rhombohedral NaSnF3 (sodium trifluorostannate) in R-3, no. 148 by rev-vdW-DF2 -> atomic volume 19.5 A^3/atom
rhombohedral Mg2V3O5 in R3m, no. 160 by r²SCAN+U -> enthalpy of formation -2.49 eV/atom